formula, symmetry, system, experiment, method, result
CrFe₃Al₈, #136, -, -, DFT (r2SCAN), shear modulus G 108 GPa; E 249 GPa
Ag3VO4, Pnma, -, -, HSEsol, calculated E_gap 2.24 eV
Li₄IrO₄, #87, -, -, r²SCANh, net magnetization 0.00 μB per atom
AuScTe₃, #194, -, -, r²SCAN+rVV10, ρ 6.69 g/cm³; decomposition energy (negative if stable) 301 meV/atom; crystal binding energy relative to isolated atoms 3.57 eV atom⁻¹; Fermi-level density of states 0.50 per eV per atom
AcPtBi, P63/mmc, type: half-Heusler, -, the RPA on a second structure type (on r²SCAN's orbitals), ΔE_RPA (half-Heusler) 3 meV/atom; abs(E_RPA − E_RPA(half-Heusler)) 3 meV/atom
ScOBr, #59, -, -, r²SCAN+D4, K0 36 GPa
tetragonal WO3, P4/ncc, start: r²SCAN, WO3 (phase not stated): band gap = 2.8 eV (orthorhombic), GW (G0W0 from r²SCAN), calculated E_gap 2.45 eV
In, #64, -, -, DFT (r2SCAN), enthalpy of formation -0.02 eV atom⁻¹
Ba₃WInP₄, #2, -, -, DFT (r2SCAN), net magnetization 0.00 μB per atom
Mn₂VS₃, #71, -, -, r²SCAN+rVV10, enthalpy of formation -1.14 eV atom⁻¹
MgMn2Zn, F-43m, -, -, DFT (r2SCAN), enthalpy of formation -0.04 eV atom⁻¹
BiNbO4, P3121, -, BiNbO4 (phase not stated): band gap = 2.6 eV, hybrid DFT (HSE06), calculated E_gap 4.59 eV
HfSbSiSe₆, #12, -, -, "PET-MAD, harmonic, on a structure that the potential relaxed and DFT didn't", "minimum optical mode frequency at Γ from a machine-learning force field (MLFF, imaginary modes negative) 17 cm-1; ω_max(Γ) (MLIP, no LO-TO splitting) 463 cm-1; lowest vibrational wavenumber among modes that double the unit cell (machine-learned force field, negative when imaginary) 9 cm-1; frequency of the most unstable phonon mode with a machine-learned interatomic potential (negative, or 0 if all modes are stable) 0 cm-1; upper limit of the phonon spectrum predicted by an ML potential 463 cm-1; ⟨ωph⟩ (ML potential) 151 cm-1"
Ti₂MnIn, #123, -, -, DFT (r2SCAN), ρ 6.89 g/cm³; decomposition energy (negative if stable) 74 meV/atom; crystal binding energy relative to isolated atoms 3.94 eV atom⁻¹; Fermi-level density of states 0.35 per eV per atom
ZnTiSb₂O₆, #166, -, -, r²SCAN+rVV10, cell volume per atom 13.3 A^3/atom
CaAl₂₄O₃₆, #38, -, -, hybrid DFT (HSE06), "calculated smallest direct band-gap energy Eg,dir 3.31 eV; ρ 3.50 g/cm³; decomposition energy (negative if stable) 53 meV/atom"